First-principles data

S substituting for Al at the coincidence interface of NiAl(110) with bcc Ta(110), 0.70 nm² of interface per solute atom, supercell with 2:3 surface cells, rotation angle 0°, in-plane strains in Ta of 0.1% and 0.1%
functional: r2SCAN
remark: this method missed its lab check; an idealized interface, with no sites tried inside the Ta; the conductor would break within itself first
Rice-Wang change in the work of separation per solute atom (negative if embrittling) (solute on the Ta fracture surface): -2.15 eV
change in the work of separation per area (solute on the Ta fracture surface): -0.50 J/m²

gaseous Rh(iPr-amd)(CO), name: carbonyl(N,N'-diisopropylacetamidinato)rhodium
functional: binary-encounter-Bethe (BEB) theory on Hartree-Fock orbitals with an ωB97M-V threshold
remark: not checked against measurements; Hartree-Fock's electronic state may differ from DFT's
total electron-impact ionization cross section at 50 eV: 30.0 Å²
total electron-impact ionization cross section at 70 eV: 32.3 Å²
total electron-impact ionization cross section at 100 eV: 32.0 Å²
total electron-impact ionization cross section at 200 eV: 26.0 Å²
total electron-impact ionization cross section at 500 eV: 15.5 Å²
total electron-impact ionization cross section at 1000 eV: 9.49 Å²

germanium (Ge), substitutional Ti, overall spin moment 1 μB when the defect charge is -1, 2 μB when it is -2, metastable arrangement when it is -1
functional: DD-r2SCAN
remark: it has rearranged away from the named sites; a lower state was found; one charge would lose its carrier to a band; this level is far from its measurements; from an extrapolated curve; such barriers missed their lab check, and real ones can be far lower
classical capture barrier from the configuration-coordinate curves (electron capture at charge -1): 0.12 eV

reaction Ta(Cp)* + H* → Ta* + CpH* on Al-terminated Al3Ta(110)
functional: optB88-vdW//rev-vdW-DF2
remark: this method puts whole depositions too far uphill
reaction energy (each species adsorbed separately): 2.14 eV

Hdmap adsorbed on Cu(111), Hdmap: 1-dimethylamino-2-propanol
functional: RPBE//rev-vdW-DF2
remark: the same calculation in rev-vdW-DF2 missed its lab check
adsorption energy (negative if bound): 0.55 eV
formation energy (against CH4(g), H2O(g), NH3(g) and H2(g)): 6.19 eV

gas-phase dissociative electron attachment e⁻ + SnMe3(NHtBu) → SnMe2(NHtBu) + CH3⁻
functional: r2SCAN-D4//ωB97X-D3(BJ)
remark: not checked against measurements
thermochemical threshold energy at 0 K: 2.64 eV

bare W(110), reaction Hf(NMe2)4 → Hf(NMe2)3* + NMe2* (Hf(NMe2)4 = tetrakis(dimethylamido)hafnium) at a full inhibitor layer of isopropanol (bound by iPrOH → C3H7O* + ½ H2; 4.0 per nm²), 1.48 nm² cell, gas at 10 Pa
functional: transition-state theory on optB88-vdW//r2SCAN+rVV10
remark: not checked against measurements; from a constrained structure, not a true saddle; the product can fall back, so it assumes a further step that takes 1 s; with estimated vibrations
log10 of the net rate per site in s⁻¹, ignoring competing reactions (150 °C): -35.9
log10 of the net rate per site in s⁻¹, ignoring competing reactions (250 °C): -32.8
log10 of the net rate per site in s⁻¹, ignoring competing reactions (350 °C): -30.7

gaseous GeCl2(NH2)2, name: diaminodichlorogermane
functional: binary-encounter-Bethe (BEB) theory on Hartree-Fock orbitals with an ωB97M-V threshold
remark: not checked against measurements
total electron-impact ionization cross section at 100 eV: 13.5 Å²
total electron-impact ionization cross section at 200 eV: 10.6 Å²
total electron-impact ionization cross section at 500 eV: 6.18 Å²
total electron-impact ionization cross section at 1000 eV: 3.72 Å²

amorphous In-Ga-Zn oxide (In:Ga:Zn = 1:3:6), O atom (bonded to 1 In and 3 Zn; 2.80 Å from the defect) at interstitial H (charge -1; as a hydroxyl; nearest metals Zn at 2.5 Å, Zn at 2.5 Å, Zn at 2.6 Å, Zn at 2.8 Å and Zn at 3.0 Å)
functional: LAK on r2SCAN geometries
remark: such values missed their lab check; a learned potential made the glass; it may ionize in a larger cell; metals trap two of the electrons, and in HSE06 such forms are almost never as stable as charge +1; the sign means little, as η is near 1
quadrupole coupling C_Q of ¹⁷O: -1.78 MHz

amorphous Ga-Zn mixed oxide with a molar Ga-to-Zn ratio of 1:2, O atom (bonded to 1 Ga and 3 Zn at 1.93 to 2.15 Å), quenched structure 2, no defects
functional: r2SCAN with semicore states
remark: such values missed their lab check; a learned potential made the glass
quadrupole coupling C_Q of ¹⁷O: 1.48 MHz

amorphous SiO2 surface with an OH density of 4.1 nm⁻², inhibitor layer of methoxytrimethylsilane (bound by SiMe3(OMe) + H* → SiC3H9* + CH4O), 1.45 nm² of surface per supercell
functional: optB88-vdW//r2SCAN+rVV10
remark: r2SCAN+rVV10 missed its lab check on layers' densities and losses; one patch of a glass that a learned potential made; the slab has a lower form; this layer may not form
reaction energy per added molecule (from 0 to 0.7 per nm²): -0.57 eV
reaction energy per added molecule (from 0.7 to 1.4 per nm²): -0.59 eV
reaction energy per added molecule (from 1.4 to 2.1 per nm²): -0.39 eV
reaction energy per added molecule (from 2.1 to 2.8 per nm²): -0.25 eV
reaction energy per added molecule (from 2.8 to 3.4 per nm²): 0.13 eV

gaseous WBr5⁻, anion of: tungsten pentabromide
functional: ωB97M-V//ωB97X-D3(BJ)
ground-state spin multiplicity: 3

reaction Sc(acac)2* → Sc(CH3C(O)CHC(CH2)O)(acac)* + H* on Al/Sc-terminated Al3Sc(111), acac: acetylacetonate
functional: harmonic transition-state theory on r2SCAN+rVV10//rev-vdW-DF2
remark: the same calculation in rev-vdW-DF2 missed its lab check on barriers
log10 of the forward rate constant in s⁻¹ (200 °C): 7.4
log10 of the forward rate constant in s⁻¹ (300 °C): 8.4
log10 of the forward rate constant in s⁻¹ (400 °C): 9.2
log10 of the backward rate constant in s⁻¹ (300 °C, per site at unit coverages): 5.7

the reaction NH3* + Cl* → NH2* + HCl* on Ru/Si-terminated CsCl-type RuSi(110)
functional: harmonic transition-state theory on optB88-vdW//rev-vdW-DF2
remark: the same calculation in rev-vdW-DF2 missed its lab check on barriers
log10 of the forward rate constant in s⁻¹ (200 °C, per site at unit coverages): -0.7
log10 of the forward rate constant in s⁻¹ (300 °C, per site at unit coverages): 1.5
log10 of the forward rate constant in s⁻¹ (400 °C, per site at unit coverages): 3.0
log10 of the backward rate constant in s⁻¹ (300 °C, per site at unit coverages): 10.8

V_O defect in amorphous In-Ga-Zn oxide, In/Ga/Zn = 5/1/6, structure 1, 162 atoms per cell
functional: r2SCAN + transition-state theory
remark: a learned potential made the glass; not checked against measurements; the highest saddle's energy is only estimated
activation energy of the defect's diffusivity (charge +2, 100 to 400 °C): 0.95 eV
log10 of the diffusivity's Arrhenius prefactor in cm²/s (charge +2, 100 to 400 °C): -3.3

gaseous Re(OH)4, name: tetrahydroxorhenium
functional: r2SCAN-D4//ωB97X-D3(BJ)
electronic energy of the quartet relative to the doublet: 0.24 eV

cyclo[CH2CH2CH2CH2CH2]* + * → cyclo[CH2CH2CH2CH2CH]* + H* over Ru(10-11)
functional: optB88-vdW//rev-vdW-DF2
remark: not checked against measurements
reaction energy (each species adsorbed separately): -0.23 eV

second intermediate in the aqueous cleavage of the Si-N bond of Si(SiH3)(NH2)2-NHSiH3 (a cluster model of silicon-rich nitride) by H3PO4, 3 further explicit waters, etchant at 1 mol/L, associative path; at this point: adduct
functional: B3LYP-D4/C-PCM
Si-N distance (bond to the leaving group): 1.734 Å
Si-O distance (new bond): 1.827 Å
angle between the new bond and the bond to the leaving group: 90 degrees

amorphous InGaZnO4 of low density (4.75 g/cm³), Zn atom (bonded to 5 O; 3.70 Å from the defect) at an O vacancy (charge +2; the missing O was bonded to 1 In and 2 Ga; nearest metals In at 2.0 Å, Ga at 2.7 Å, Ga at 3.0 Å, Ga at 3.2 Å and Ga at 3.7 Å)
functional: r2SCAN
remark: such values missed their lab check; a learned potential made the glass; includes a lasting rearrangement of the glass
quadrupole coupling C_Q of ⁶⁷Zn: 36.5 MHz
field-gradient asymmetry η: 0.26

isolated Sc⁰–Pt⁰ atom pair, spin-polarized (unrestricted), lowest state found
functional: scalar-relativistic r2SCAN
expectation value of S² (1.3 Å apart): 0.76
expectation value of S² (1.4 Å apart): 0.75
expectation value of S² (1.5 Å apart): 0.75
expectation value of S² (1.6 Å apart): 0.75
expectation value of S² (1.8 Å apart): 0.75
expectation value of S² (2 Å apart): 0.76

gallium nitride (GaN), substitutional Mn impurity at the Ga site, charge 0, spin 2, about C3v symmetry, nucleus: Ga with 4 N at 1.93 to 1.96 Å, 3.19 Å from the atom with the most spin, mean of 6 alike
functional: HSE06
net spin on the atom (in its Voronoi cell): 0.010 electrons
net s spin on the atom (in its PAW sphere): 0.003 electrons
net p spin on the atom (in its PAW sphere): 0.004 electrons
net d spin on the atom (in its PAW sphere): 0.003 electrons

the reaction HI* → H* + I* on Al/Co-terminated CoAl(110)
functional: RPBE//rev-vdW-DF2
remark: the saddle is mainly another motion than the bond's breaking
activation barrier from the adsorbed reactant: 0.06 eV
energy of the transition state relative to the gas-phase reactant: -0.07 eV

chlorinated monoclinic HfO2(-111), with 2.3 terminal Cl and 6.9 bridging Cl per nm², one impact of a neutral 25 eV Ar atom, incident along the normal, aimed at a point 0.1 Å from the highest atom, which is Cl, on a line that passes 0.07 Å from Cl 2.1 Å above the top and 0.70 Å from Hf 0.2 Å below the top, slab at 0 K, depths below the host's highest atom, negative above it
functional: r2SCAN molecular dynamics
remark: one trajectory, not a mean
kinetic energy of the slab (at 78.6 fs): 10.60 eV
kinetic energy of the slab (at 115.4 fs): 9.81 eV
kinetic energy of the slab (at 154.4 fs): 9.66 eV
kinetic energy of the slab (at 193.4 fs): 7.85 eV
kinetic energy of the slab (at 235.4 fs): 9.24 eV
kinetic energy of the slab (at 319.4 fs): 8.05 eV

gas-phase dissociative ionization e⁻ + RuCpH → RuH⁺ + Cp + 2 e⁻
functional: CCSD(T)//ωB97X-D3(BJ)
remark: not checked against measurements; a large triples correction; a ground state's spin is unsure
thermochemical threshold energy at 0 K: 12.23 eV